DFT results

Ga2AlAs3 [Cm] / MS2 (remark: doubtful: it includes the strain energy of another functional's geometry) / energy of formation -0.43 eV/atom
Fe₃Pt₂Mn₃ [P-4m2] / PET-OMat-S (machine-learned potential) (remark: not the ground state) / energy of formation -0.10 eV/atom
CsZnNiF₆ [Imma] / PBE+U / energy of formation -2.47 eV/atom
Ba₂Ag₂CTe [P-6m2] / PW91 (remark: doubtful: it includes the strain energy of another functional's geometry) / energy of formation -0.06 eV/atom
MgAl2O4 spinel [Fd-3m] / DFT-PBEsol / energy of formation -3.10 eV/atom; vs experiment: formation enthalpy -2299.3 kJ/mol (spinel, 298 K)
monoclinic FePO₄ / PBE+U / energy of formation -2.34 eV/atom; vs experiment: FePO4 (phase not stated): formation enthalpy -1297.5 kJ/mol (298 K)
La₂TiN₂S₂ [P-6m2] / PET-MAD-S 1.6 (machine-learned potential) / energy of formation -1.51 eV/atom
Mg₃PSb [Pmm2] / PET-OMAD-S (machine-learned potential) / energy of formation -0.44 eV/atom
Co₆GeSi [P4/mmm] / PET-OMat-S (machine-learned potential) / energy of formation -0.15 eV/atom
Mg₂TeS [Cm] / DFT-PBEsol / energy of formation -1.10 eV/atom
Ba₂NbRuO₆ [Fm-3m] / DFT (r2SCAN) / energy of formation -2.67 eV/atom
In₄C₂Ge [R3m] / DFT (LDA) / energy of formation 0.84 eV/atom
Ag3BrI2 [P-3m1] / MACE-MPA-0 (machine-learned potential) / energy of formation -0.36 eV/atom
PtCoNi6 [P4/mmm] / DFT-PBE (remark: doubtful: it includes the strain energy of another functional's geometry) / energy of formation -0.01 eV/atom
TeGeO₄ [Cmmm] / SevenNet-0 (machine-learned potential) / energy of formation -1.16 eV/atom
Co3GaN [Pm-3m] / PET-OMat-S (machine-learned potential) / energy of formation -0.17 eV/atom
Al₂GaNSb₂ [P3m1] / DFT-PBE (remark: doubtful: the cell isn't fully relaxed) / energy of formation 0.09 eV/atom
SnZnO₂ [P4mm] / r2SCAN+rVV10 (remark: doubtful: it includes the strain energy of another functional's geometry) / energy of formation -1.35 eV/atom
wurtzite SiGe [P63mc], started as wurtzite / DFT (r2SCAN) (remark: doubtful: it includes the strain energy of another functional's geometry) / energy of formation 0.04 eV/atom
Na₃PS₄ [I-42m] / PET-MAD-S 1.6+D3(BJ) (machine-learned potential) / energy of formation -1.06 eV/atom
InGaSb₂ [P3m1] / DFT-PBEsol / energy of formation -0.07 eV/atom
In₂AlP₃ [P3m1] / DFT-PBE / energy of formation -0.36 eV/atom
TiSnS₄ [Cmmm] / DFT (r2SCAN) (remark: doubtful: it includes the strain energy of another functional's geometry) / energy of formation -0.84 eV/atom
HfS [Fm-3m] / PET-MAD-S 1.6 (machine-learned potential) / energy of formation -1.33 eV/atom